DFT results

1. NaLiSc2S4 (P3m1): MS2 me* 0.86 mₑ
2. B₃RbS₅ (P1): r²SCAN volume 22 Å³/atom
3. Co₂Fe₂Mn₃ (Fmmm), uniaxially strained by +1.6% along [001]: GGA-PBEsol density of states N(E) averaged over approximately EF ± 0.2 eV 1.562 states/eV per atom, spin polarization near the Fermi level 10.13 %, highest spin magnetic moment among all atomic sites 2.262 Bohr magnetons, strain energy Es 2.481 meV/atom, uniaxial stress (tension positive) 4.880 GPa
4. Se₄Ti₃ (C2/m), +2.4% [010]/[001] shear strain: GGA-PBEsol density of states N(E) averaged over approximately EF ± 0.2 eV 0.845 states/eV per atom, spin polarization near the Fermi level 7.07 %, strain energy Es 1.705 meV/atom, τ_shear 1.214 GPa